Simulation summary

TASK predicts that N on O's site with added H near the interface of amorphous Al2O3 on amorphous InGaZnO4 (6.5 Å into the amorphous InGaZnO4 from interface 1) (remark: one site in one model; shallow levels aren't counted; the passivant doesn't stay bonded at the defect; includes a wider rearrangement of the stack; a more oxidized form may be more stable; its depth differs with its charge) has a stable charge state at the VBM of amorphous InGaZnO$_{4}$ of 6 e and a stable charge q with the Fermi energy at the amorphous InGaZnO$_{4}$ conduction-band edge of 0.00 e.
HISS predicts that N substituting for O near the a-SiO$_{2}$/a-InGaZnO$_{4}$ interface (depth in a-InGaZnO$_{4}$ = 1.1 Å, relative to interface 2) (remark: one site in one model; shallow levels aren't counted; the defect moves or rebonds away from this site; includes a wider rearrangement of the stack; a more oxidized form may be more stable; a charge that is stable in HSE06 wasn't tried in r2SCAN) has a stable charge state at the VBM of amorphous InGaZnO$_{4}$ of 5 e and a stable charge q with the Fermi energy at the amorphous InGaZnO$_{4}$ conduction-band edge of -1 e.